DFT results

MgO (magnesium oxide) (Fm-3m, cubic) was studied in r2SCAN, where its average κL at 300 K equals 58.83 W m⁻¹ K⁻¹ and its isotopically pure lattice thermal conductivity κ_pure at 300 K, averaged over x, y and z equals 67.45 W m⁻¹ K⁻¹. In the lab, MgO (Fm-3m) shows a thermal conductivity of 34.3 W/(m K) (ceramic, 293 K, 3-7% porosity).